Formula & Symmetry & Case & Functional & Remark & Full width at half maximum of the emission band at 0 K for hole capture at charge 0 [eV] \\
\hline
monoclinic HfO2 & P21/c & Re replacing Hf (Re_Hf), M_tot = 2 μ_B at q = +1, M_tot = 3 μ_B at q = 0 & DD-r2SCAN & a lower electronic state was found; the host also self-traps holes; such values missed their lab check & 0.47 \\